formula  symmetry  case  theory  result
GeSi7  Cmm2  (010) surface, 9.5 Å film, hydrogen-capped  PBE  film thickness t between the outermost non-hydrogen atom centers 8.133 Å; minimum interatomic distance excluding H atoms 2.357 Å
AlGaP$_2$(11$\bar{2}$0)  R3m  11.6 Å slab  PBE  electron affinity χ 4.46 eV